Calculated properties

We ran DD-PBE0 on HSE06 geometries on Sn on Si's site next to interstitial C in diamond cubic Si in Fd-3m (charge -1, spin 1/2, about Cs symmetry, nucleus: Si with 1 C at 1.79 Å and 3 Si at 2.32 to 2.41 Å, 3.1 Å from the atom with the most spin) (remark: probably depends on the cell's size) and found that its N↑ − N↓ in the atom's Voronoi cell is 0.011 electrons.